Calculated properties

At the r2SCAN+rVV10 level, the band of the Si-H stretch of SiH3 bonded to C (2 modes per cell) at the reacting site after the step Si2H6(g) → SiH3* + SiH3* (at the two atoms of one dimer (bare Si and bare C)) on otherwise H-terminated Si(001)-2×1 (cell covering 2.4 square nanometres) (remark: not checked against measurements; the product may have lower forms) shows an infrared intensity (per cell, field normal to the surface) of 39 km/mol.
According to r2SCAN meta-GGA, a Zn atom (bonded to 4 O; 2.15 Å from the defect) at an O vacancy (charge +2; the missing O was bonded to 2 In and 2 Zn; nearest metals Zn at 2.2 Å, Zn at 2.7 Å, In at 2.8 Å, In at 3.0 Å and Zn at 3.1 Å) in amorphous InZnO_x (In/Zn = 1/2) (remark: not checked against measurements; a learned potential made the glass; without the cell's charged background, about 0.2 eV higher per unit of positive charge; with the core hole its sign may differ) has an initial-state Zn 1s binding-energy shift (relative to its element's mean in the defect-free film) of 0.34 eV and an initial-state Zn 1s binding-energy shift (relative to the same atom without the defect) of 0.23 eV.